Calculated properties

hybrid DFT (HSE06) predicts that wurtzite AlN with Si on 4.17% of the cation sites and C on 4.17% of the anion sites (stress-free, one quasi-random Al46Si2C2N46 cell) (remark: this method missed its lab check) has a calculated electronic band gap (counting any defect levels) of 5.08 eV.